- clean (010) facet of β-Ga2O3, top Ga atom (originally bonded to 3 O) carrying 1 CH3COO (the surface has 1 H on its O atoms), in-plane supercell area: 1.37 nm2: r2SCAN+rVV10 (remark: the surface is metastable, as it has a lower form) Bader charge of the Ga atom 1.96 e, total Bader charge on the ligands -0.66 e, Ga atom outward displacement 0.30 Å, smallest bond length linking the gallium atom to the surface 1.76 Å, number of bonds still linking the Ga atom to the surface 3